Computed values

Task: estimate the HSE06+D3(BJ) result for Hf2ZrSe2Te4 in P3m1 (uniaxial strain ε = -1.6% along [11-20]).
Answer: near-Fermi-level density of states (DOS, window half-width ≈ 0.2 eV) 0.147 states/eV per atom, strain energy 1.808 meV/atom and longitudinal stress in uniaxial tension (+) or compression (−) -1.228 GPa